r2SCAN on HSE06 geometries gives the nitrogen–vacancy complex (NO–VO) in argutite (GeO2) (charge +2, spin 1/2, about C2v symmetry) a total spin population on the Ge atoms of -0.03 electrons, a total spin population on the N atoms of 0.87 electrons and a total spin population on the O atoms of 0.16 electrons.
DD-PBE0 on HSE06 geometries gives N on Si's site in zinc-blende SiGe (F-43m) (an ordered alloy, charge 0, spin 1/2, about Td symmetry) a total spin population on the Ge atoms of 0.57 electrons, a total spin population on the N atoms of 0.09 electrons and a total spin population on the Si atoms of 0.35 electrons.
DD-PBE0 on HSE06 geometries gives Ge on Si's site next to N on Si's site in diamond cubic Si (Fd-3m) (charge 0, spin 1/2, about C3v symmetry) (remark: sensitive to the k-mesh) a total spin population on the Ge atoms of 0.45 electrons, a total spin population on the N atoms of 0.07 electrons and a total spin population on the Si atoms of 0.48 electrons.